Computed values

In substituting for Ge (site 4 of 4) in Ge2STe [Cm] (1 in 16) was studied in r2SCAN meta-GGA (remark: doubtful: it includes the strain energy of another functional's geometry), where its ΔE_sub equals -0.31 eV.

Within GGA-PBE, hexagonal Cu3Zn2Sr [P6/mmm, no. 191] is found to have an electronic density of states near the Fermi level (within about 0.4 eV) of 0.377 states/eV per atom.

A substitutional O impurity at the N site (site 2 of 4) in monoclinic Si2GeN4 [P2_1/m, no. 11] (1 out of 16) was studied in PBE+D3 (remark: doubtful: it includes the strain energy of another functional's geometry), where its ΔE_sub equals -0.08 eV.

hexagonal ZnSe (10-10) (13.8 Å thin film) was studied in HSE06@PBE, where its VBM depth below vacuum equals 6.32 eV. In the lab, ZnSe (F-43m) shows an ionisation energy of 6.76 eV.

Within GGA-PBE, a neutral O vacancy in ZnO [F-43m] (32-atom cell, Zn-rich) is found to have a defect formation energy of 0.84 eV.

Within revPBE, monoclinic CdZnMg2Te4 [Pm, no. 6] is found to have a volume per atom of 34.6 A^3/atom.

Within GGA-PBEsol, the neutral O vacancy (next to 1 Ge, 1 Hf and 1 Ti) in orthorhombic Ti2HfGeO8 [C222, no. 21] (periodic cell with 36 atoms) is found to have a calculated maximum bandgap in the neighbourhood of the Fermi energy of 1.450 eV and a calculated ε(lowest unoccupied) − ε(highest occupied) of 1.450 eV.

simple cubic Ge (001) [Pm-3m, no. 221] (10.8 Å thin film) was studied in RPBE, where its electronic density of states near the Fermi level (within about 0.2 eV) equals 0.491 states/eV per atom.

Within HSE06@PBE, the (100) surface of Si2CN4 [Aea2] (11.1 Å film) is found to have a calculated band gap Eg of 5.13 eV.

The (110) surface of galena (PbS) [Fm-3m] (8.3 Å film) was studied in PET-MAD-S 1.6 (machine-learned potential), where its γ_surf equals 0.28 J/m2.

Within HSEsol, monoclinic ZnMgO2 (010) [C2/m, no. 12] (7.5 Å thin film) is found to have a VBM depth below vacuum of 5.64 eV.

Within RPBE, the (10-10) surface of Ti [P6/mmm] (9.0 Å film) is found to have an electronic density of states near the Fermi level (within about 0.2 eV) of 1.554 states/eV per atom.

Within GGA-PBE, B20 NiSi (001) [P2_13, no. 198] (8.9 Å thin film) (remark: doubtful: the average over energy may be far from the value at the Fermi level itself, and can even change the other way) is found to have an electronic density of states near the Fermi level (within about 0.2 eV) of 0.329 states/eV per atom.

Within r2SCAN+D4, cubic Na3SbSe4 (001) [I-43m, no. 217] (14.8 Å thin film) is found to have a calculated smallest valence-to-conduction band gap at the same k-point of 1.509 eV.

The neutral Mg vacancy (next to 4 Se) in trigonal Cd2Mg2Se3Te [P3m1, no. 156] (periodic cell with 32 atoms) was studied in GGA-PBE, where its average displacement of first-nearest-neighbor atoms away from the defect site equals 0.066 Å and its maximum host-atom displacement equals 0.211 Å.

Within GGA-PBEsol, rhombohedral Si2CGe (11-20) [R3m, no. 160] (5.0 Å thin film) is found to have a work function φ of 4.88 eV.

monoclinic WGeSi [Cm, no. 8] was studied in r2SCAN+rVV10, where its electronic density of states near the Fermi level (within about 0.4 eV) equals 0.153 states/eV per atom.

Within DFT-LDA, the (010) surface of orthorhombic PtSi [Pnma] (5.4 Å film) (remark: doubtful: it includes the strain energy of another functional's geometry) is found to have a γ_surf of 1.72 J/m2.

Within DFT-LDA, a substitutional Na impurity at the Hf site (site 1 of 2) in orthorhombic Ti5NbHf2Si8 [Pmm2, no. 25] (1 out of 4) (remark: doubtful: it includes the strain energy of another functional's geometry) is found to have a ΔE_sub of 2.31 eV.

LaCe7 [Fm-3m] was studied in PET-OMat-S (machine-learned potential), where its formation energy equals 0.04 eV atom⁻¹.

Within GGA-PBE, a (010) slab of ZrHfO4 (~7 Å thick ({100} of the parent tetragonal lattice), outermost O replaced by Se) is found to have an electron affinity (EA) of 4.20 eV.

Cu3Au-type Ir3Ta was studied in MACE-MPA-0 (machine-learned potential), where its formation energy equals -0.68 eV atom⁻¹.

Within DFT-LDA, trigonal Zn2SeTe (11-20) [P3m1, no. 156] (6.3 Å thin film) (remark: doubtful: it includes the strain energy of another functional's geometry) is found to have a γ_surf of 0.47 J/m2.

Mg2Zr3O8 [P63mc] was studied in GGA-PBE, where its elastic stiffness constant C13 equals 66.84 GPa, its elastic stiffness constant C33 equals 127.0 GPa, its elastic stiffness constant C44 equals 30.27 GPa and its Poisson's ratio (Voigt–Reuss–Hill average) equals 0.303.